{"formula": "CrMoF6", "sg": "R-3", "xc": "DFT-PBEsol", "electronic density of states near the Fermi level (within about 0.4 eV) [states/eV per atom]": 0.119, "spin polarization near the Fermi level [%]": 95.35, "largest local spin magnetic moment μ_spin [Bohr magnetons]": 2.698}
{"formula": "(11-20) Y4C2Te surface", "sg": "R-3m", "case": "7.4 Å thick layer", "xc": "DFT-r2SCAN", "surface formation energy [J/m^2]": 0.98}
{"formula": "Al2ZrO5", "sg": "Cmcm", "xc": "DFT-PBEsol", "mean atomic volume [Å3/atom]": 11.1}
{"formula": "Nb4VIr5", "sg": "P4/mmm", "xc": "DFT-HSE06", "calculated band gap E_g [eV]": 0.00}